AgCoO₂(0001) deposited on OsSb₂(010) was studied in r2SCAN+rVV10, where its work of separation per unit area equals 1.68 J/m2, its minimum interfacial distance equals 2.65 Å and its interface dipole equals -0.294 eV. Within r2SCAN+rVV10, Pnma Cr3C2(001) on P63/mmc Mg(0001) is found to have a work of separation per unit area of 2.45 J/m2, a minimum interfacial distance of 2.54 Å and a contact potential difference of 0.970 eV. Within r2SCAN+rVV10, YInO₃(101̄0) deposited on YNiBi(100) is found to have a work of separation per unit area of 2.01 J/m2, a minimum interfacial distance of 1.91 Å and an interface dipole of -0.747 eV. a RuAl(110) coating on Mo-terminated MoC(0001) was studied in r2SCAN+rVV10, where its interface separation energy equals 4.79 J/m2, its work of adhesion (capped at twice the metal surface energy) equals 4.79 J/m2, its Young's contact angle equals 39.5 ° and its equilibrium interface separation d_eq equals 2.31 Å. K₂Te(111) deposited on CaSO₄(010) was studied in r2SCAN+rVV10, where its work of separation per unit area equals 0.249 J/m2, its minimum interfacial distance equals 2.58 Å and its interface dipole equals -0.572 eV. CoGe(001) deposited on Er(101̄0) was studied in r2SCAN+rVV10, where its work of separation per unit area equals 4.10 J/m2, its minimum interfacial distance equals 2.58 Å and its contact potential difference equals 0.140 eV. Im-3m W(110) on Fm-3m BaO(100) was studied in r2SCAN+rVV10 (remark: this method failed a lab check: work of separation), where its work of separation per unit area equals 1.24 J/m2. Within r2SCAN+rVV10, NbRu(110) deposited on TiSi₂(010) (Cmcm) is found to have a work of separation per unit area of 4.92 J/m2, a minimum interfacial distance of 2.38 Å and a contact potential difference of -0.779 eV. SnO₂(100) deposited on BaSi₂O₅(100) was studied in r2SCAN+rVV10, where its work of separation per unit area equals 0.346 J/m2. I4/mcm Ta2Ni(211) on Cm AlGa3N4(010) [wurtzite (11-20)] was studied in r2SCAN+rVV10 (remark: this method failed a lab check: work of separation), where its work of separation per unit area equals 3.29 J/m2. bilayer Zr2AsTe2 was studied in r2SCAN+rVV10 (remark: this method failed a lab check: work of separation), where its separation energy per unit area equals 0.359 J/m2. Fm-3m TaN(100) on Fm-3m ScN(100) was studied in r2SCAN+rVV10 (remark: this method failed a lab check: work of separation), where its work of separation per unit area equals 4.05 J/m2. Ac₂O₃(011̄1) deposited on Rb₂HgO₂(101) was studied in r2SCAN+rVV10, where its work of separation per unit area equals 0.678 J/m2, its minimum interfacial distance equals 2.64 Å and its interface dipole equals 1.64 eV. Th₃N₄(0001) deposited on ZnO(0001)A was studied in r2SCAN+rVV10, where its work of separation per unit area equals 2.79 J/m2, its minimum interfacial distance equals 2.02 Å and its interface dipole equals 0.519 eV. I41/amd ScVO4(101) on P63/mmc GaSe(0001) was studied in r2SCAN+rVV10, where its work of separation per unit area equals 0.355 J/m2, its minimum interfacial distance equals 3.06 Å and its interface dipole equals 0.358 eV. Within r2SCAN+rVV10, Sr₂B₂O₅(100) deposited on CuGaSe₂(101), fit 2 is found to have a work of separation per unit area of 1.09 J/m2, a minimum interfacial distance of 1.89 Å and an interface dipole of -2.58 eV. Ir₂P(100) deposited on Sr₃Ti₂O₇(001) was studied in r2SCAN+rVV10 (remark: this method failed a lab check: work of separation), where its work of separation per unit area equals 1.94 J/m2. MoO₃(100) deposited on Cu₂SiSe₃(010) was studied in r2SCAN+rVV10, where its work of separation per unit area equals 0.599 J/m2, its minimum interfacial distance equals 1.67 Å and its interface dipole equals 1.46 eV. Within r2SCAN+rVV10, Ag₃Sn(001) deposited on MgTa₂O₆(100) (remark: this method failed a lab check: work of separation) is found to have a work of separation per unit area of 0.473 J/m2. Within r2SCAN+rVV10, LaRh₂(110) deposited on BiFeO₃(112̄0) (remark: this method failed a lab check: work of separation) is found to have a work of separation per unit area of 2.96 J/m2. Within r2SCAN+rVV10, Y₂BiO₂(001) deposited on Ni₃B(010) is found to have a work of separation per unit area of 3.12 J/m2, a minimum interfacial distance of 2.56 Å and a contact potential difference of -0.908 eV. Ibam Ba2ZnSb2(110) on P-3m1 La2O3(0001) was studied in r2SCAN+rVV10, where its work of separation per unit area equals 0.521 J/m2, its minimum interfacial distance equals 2.53 Å and its interface dipole equals -0.582 eV. Within r2SCAN+rVV10, HfGeO₄(001) deposited on Ag₂BaGeS₄(001) is found to have a work of separation per unit area of 0.497 J/m2, a minimum interfacial distance of 2.46 Å and an interface dipole of 0.194 eV. Pm-3m RbCaF3(110) on Fd-3m Ge(110), fit 2 was studied in r2SCAN+rVV10, where its work of separation per unit area equals 0.699 J/m2, its minimum interfacial distance equals 1.90 Å and its interface dipole equals -1.52 eV.